Simulation summary

La3CrAlS7 [P63], neutral S vacancy (site 2 of 3), 24-atom cell, from the pure elements | r2SCAN meta-GGA | E_form 3.70 eV
tetragonal Cs2AuMnBr6 [#139], neutral Cs self-interstitial, 30-atom supercell | DFT-LDA | total spin moment per cell 13 μB | maximum local spin moment 4.020 μB
Ca2Pt2In3Ga [Cm], Ta substituting for Ca (next to 3 Ga, 7 In and 3 Pt), 1 in 8 | r2SCAN meta-GGA | length of lattice vector a 10.40 Å | cell length b 4.394 Å | unit-cell parameter c 7.430 Å | average distance from the impurity site to the 13 nearest atoms 3.193 Å | atomic volume change ΔΩ/Ω_0 -2.459 %
monoclinic La4Bi2AsN2 [#12] | HISS | electronic DOS in a window of about ±0.4 eV centered on the Fermi energy 0.240 states/eV per atom
tetragonal HfIrGa5 [#123], substitutional Ge impurity at the Ga site (12-fold site), 20% Ge doping | SCAN+rVV10 | electronic DOS in a window of about ±0.4 eV centered on the Fermi energy 0.331 states/eV per atom
tetragonal Ca2Ir3PdGe4 [#115], neutral Ge self-interstitial, 30-atom cell, μ_i = μ_i(pure element) | PET-MAD-S 1.6 (machine-learned potential) | E_form 2.15 eV
orthorhombic V3Ru5(100) [#55], 13.0 Å thick | r2SCAN meta-GGA | ⟨d_NN⟩ 2.434 Å | vertical distance between the film's topmost and bottommost nuclei 11.87 Å | min. internuclear distance 2.279 Å
rhombohedral BaPtAl2(11-20) [#160], 10.9 Å thick | rMS-RPBEl (remark: doubtful: it includes the strain energy of another functional's geometry) | surface energy per unit area 0.78 J m-2
orthorhombic Gd2Co2Pb5Si [#38] | PET-OMat-S (machine-learned potential) (remark: doubtful: the cell and its end members may not have kept one structure) | enthalpy of mixing ΔH_mix from the I4mm end members GdCoSi3 and GdCoPb3 81.80 meV/atom
CuSn4 [P4/nbm] | DFT (PBEsol) | V/N 23.3 Å^3/atom
monoclinic molybdenum pentafluoride [#15], neutral Ar at an interstitial site, 36-atom supercell | HSE06 hybrid DFT | calculated largest energy gap near the Fermi level 1.699 eV | calculated HOMO-LUMO gap 0.103 eV | total spin moment per cell 6 μB | maximum local spin moment 1.139 μB
rhombohedral rubidium chloride [#160], substitutional S impurity at the Cl site (site 2 of 2), 12.5% S doping | CAM-B3LYP (remark: doubtful: differences from other cells or methods may come from unequal k-meshes, smearings or other settings) | maximum local spin moment 0.516 μB